Simulation summary

r2SCAN with HSE06 band edges predicts that a Co_{Ga} center in Al3GaP4 in P-43m, cubic (an ordered alloy) (remark: less sure for a partly filled d or f shell; this method missed its lab check) has a (0/+1) thermodynamic transition level above the valence band edge of 0.38 eV, a (0/+1) thermodynamic transition level below the conduction band edge of 1.93 eV, a (−1/0) thermodynamic transition level above the valence band edge of 0.67 eV and a (−1/0) thermodynamic transition level below the conduction band edge of 1.63 eV. rev-vdW-DF2//r2SCAN+rVV10 gives the reaction SiH2Cl2 → SiH2Cl* + Cl* (dissociative adsorption) on bare Si(100), with buckled dimers (p(2×2)) (1.18 nm² cell) (remark: not checked against measurements) an energy change on reactant adsorption (adsorbed minus separated) of -0.47 eV, a reaction energy relative to the separated reactants of -2.21 eV and a reaction energy from infinitely separated reactants to the product, best site found of -2.26 eV.